{"formula": "ZrSc2O(110) surface", "sg": "Cmmm, orthorhombic", "case": "Zr-terminated, with Sc beneath", "xc": "DFT-r2SCAN", "vacuum work function [eV]": 3.28}